Simulation summary

Compound; Symmetry; System; Method; Remark; Result
Sr5B3O9F; Cm; -; PBEsol; doubtful; hole mass (harmonic mean over directions) 2.996 m_e
ordered SrPt2Sn0.5Ge0.5Si; P-4m2, tetragonal; P = 8 GPa; r2SCAN; -; "lattice constant a 4.289 Å; lattice constant c 10.13 Å; density 10.73 g/cm³; mean distance to the nearest neighbour 2.599 Å; shortest distance from Si to its first shell of neighbours 2.348 Å; longest distance from Si to its first shell of neighbours 2.452 Å"
Mn4WHf; F-43m, cubic; +3% [111] uniaxial strain; r2SCAN; -; "lattice constant a 6.790 Å; density 12.37 g/cm³; mean distance to the nearest neighbour 2.511 Å; shortest distance from Hf to its first shell of neighbours 2.774 Å; longest distance from Hf to its first shell of neighbours 2.980 Å; mean transverse strain -0.942 %"
Bi3AsS2Te4; R3m, rhombohedral; -; rev-vdW-DF2; doubtful: the gap is so narrow that the bands may be inverted; mean electron mass 0.12 electron masses
NiPt2Ti3Si3; P3m1, trigonal; -; LDA; -; calculated band gap 0.89 eV
TaW5Mo4; P4/mmm; -; PBEsol; -; "reflectance at 589 nm 57.97 %; refractive index at 193 nm 1.079"
AlNbF3; Pm-3m, cubic; lattice parameters set to NbGaF3 values; r2SCAN; -; density of states within about 0.2 eV of the Fermi level 1.278 states/eV per atom
Ga4AsSb3; I-42m; -; revTPSS; -; energy of formation -0.14 eV per atom
Rb2Al2BiAsH2; Pm; -; LDA; -; calculated smallest direct gap 1.082 eV
AlMnTl2F7; Imma, orthorhombic; -; PBE+U; -; energy of formation -2.99 eV per atom
Ni3PdCo; Imm2, orthorhombic; +2.4% [001] uniaxial strain; r2SCAN-L; -; net moment 0.82 μB per atom
C18H12N4; P-1, triclinic; +1.5% equibiaxial strain in (001); vdW-DF2; doubtful; hole mass (harmonic mean over directions) 1.052 m_e